First-principles data

We ran TASK on an O vacancy near the interface of nitrided SiO2 on the polar faces of 4H-SiC (5.5 Å into the amorphous SiO2 from interface 1, the Si face, (0001), of 4H-SiC against nitrided SiO2, at a site bonded to 2 Si) (remark: one site in one model; one charge is only metastable; not converged with the cell's size; the same calculation in HSE06 missed its lab check) and found that its +2/0 trap level above the valence band edge of 4H-SiC is -0.24 eV and its +1/0 trap level above the valence band edge of 4H-SiC is -1.05 eV.